When HCN/CoSi2(111) (Si-terminated) is calculated with RPBE//rev-vdW-DF2 (remark: the same calculation in rev-vdW-DF2 missed its lab check on binding energies), the ΔG_ads (harmonic approximation, 200 °C, 10 Pa) is 0.56 eV, the ΔG_ads (harmonic approximation, 300 °C, 10 Pa) is 0.82 eV and the ΔG_ads (harmonic approximation, 400 °C, 10 Pa) is 1.08 eV.

When adsorbed Al(C2H5)3 on Al/Co-terminated CoAl(110) is calculated with r2SCAN+rVV10//rev-vdW-DF2 (remark: the same calculation in rev-vdW-DF2 missed its lab check on binding energies; some starts fell apart, so it may be short-lived; the slab's lower magnetic state isn't used), the ΔG_ads (harmonic approximation, 200 °C, 10 Pa) is -0.47 eV, the ΔG_ads (harmonic approximation, 300 °C, 10 Pa) is -0.18 eV and the ΔG_ads (harmonic approximation, 400 °C, 10 Pa) is 0.11 eV.

When Ru(acac)3 adsorbed on Ru(10-11) (acac: acetylacetonate) is calculated with rev-vdW-DF2 (remark: this method missed its lab check on binding energies; close to its periodic image, so may depend on the cell's size), the ΔG_ads (harmonic approximation, 200 °C, 10 Pa) is -3.74 eV, the ΔG_ads (harmonic approximation, 300 °C, 10 Pa) is -3.32 eV and the ΔG_ads (harmonic approximation, 400 °C, 10 Pa) is -2.91 eV.

When adsorbed CH3CHCH2 on silicon-terminated MoSi2(10-11) (hexagonal polymorph) is calculated with optB88-vdW//rev-vdW-DF2 (remark: the same calculation in rev-vdW-DF2 missed its lab check on binding energies), the ΔG_ads (harmonic approximation, 200 °C, 10 Pa) is -0.01 eV, the ΔG_ads (harmonic approximation, 300 °C, 10 Pa) is 0.27 eV and the ΔG_ads (harmonic approximation, 400 °C, 10 Pa) is 0.54 eV.

We ran rev-vdW-DF2 on SiH3Br on the Si-terminated C49-TiSi2(021) surface (a < c < b) (remark: this method missed its lab check on binding energies; some starts fell apart, so it may be short-lived) and found that its ΔG_ads (harmonic approximation, 200 °C, 10 Pa) is 0.85 eV, its ΔG_ads (harmonic approximation, 300 °C, 10 Pa) is 1.09 eV and its ΔG_ads (harmonic approximation, 400 °C, 10 Pa) is 1.33 eV.

We ran RPBE//rev-vdW-DF2 on CH2CHOH on W(110) (remark: the same calculation in rev-vdW-DF2 missed its lab check on binding energies) and found that its ΔG_ads (harmonic approximation, 200 °C, 10 Pa) is 0.35 eV, its ΔG_ads (harmonic approximation, 300 °C, 10 Pa) is 0.63 eV and its ΔG_ads (harmonic approximation, 400 °C, 10 Pa) is 0.91 eV.

We ran optB88-vdW//rev-vdW-DF2 on Al(CH3)3 adsorbed on Mo(111) (remark: the same calculation in rev-vdW-DF2 missed its lab check on binding energies; some starts fell apart, so it may be short-lived) and found that its ΔG_ads (harmonic approximation, 200 °C, 10 Pa) is -1.46 eV, its ΔG_ads (harmonic approximation, 300 °C, 10 Pa) is -1.16 eV and its ΔG_ads (harmonic approximation, 400 °C, 10 Pa) is -0.86 eV.

We ran rev-vdW-DF2 on SiBr3I on Si-terminated TiSi(210) (b < c < a setting) (remark: this method missed its lab check on binding energies; some starts fell apart, so it may be short-lived) and found that its ΔG_ads (harmonic approximation, 200 °C, 10 Pa) is 0.37 eV, its ΔG_ads (harmonic approximation, 300 °C, 10 Pa) is 0.63 eV and its ΔG_ads (harmonic approximation, 400 °C, 10 Pa) is 0.89 eV.

We ran r2SCAN+rVV10//rev-vdW-DF2 on SiBrI3 on tetragonal WSi2(112) with Si termination (remark: the same calculation in rev-vdW-DF2 missed its lab check on binding energies; an adsorbate has partly split; some starts fell apart, so it may be short-lived) and found that its ΔG_ads (harmonic approximation, 200 °C, 10 Pa) is -0.81 eV, its ΔG_ads (harmonic approximation, 300 °C, 10 Pa) is -0.56 eV and its ΔG_ads (harmonic approximation, 400 °C, 10 Pa) is -0.31 eV.

When adsorbed Al(C2H5)2I on Al/Sc-terminated Al3Sc(111) is calculated with RPBE//rev-vdW-DF2 (remark: the same calculation in rev-vdW-DF2 missed its lab check on binding energies; an adsorbate has partly split; some starts fell apart, so it may be short-lived), the ΔG_ads (harmonic approximation, 200 °C, 10 Pa) is 0.71 eV, the ΔG_ads (harmonic approximation, 300 °C, 10 Pa) is 0.99 eV and the ΔG_ads (harmonic approximation, 400 °C, 10 Pa) is 1.27 eV.

When NH3 on Rh(111) is calculated with rev-vdW-DF2 (remark: this method missed its lab check on binding energies), the ΔG_ads (harmonic approximation, 200 °C, 10 Pa) is 0.00 eV, the ΔG_ads (harmonic approximation, 300 °C, 10 Pa) is 0.22 eV and the ΔG_ads (harmonic approximation, 400 °C, 10 Pa) is 0.43 eV.

We ran rev-vdW-DF2 on SiCl2(CH3)2 on Ir(111) (remark: this method missed its lab check on binding energies) and found that its ΔG_ads (harmonic approximation, 200 °C, 10 Pa) is 0.64 eV, its ΔG_ads (harmonic approximation, 300 °C, 10 Pa) is 0.88 eV and its ΔG_ads (harmonic approximation, 400 °C, 10 Pa) is 1.12 eV.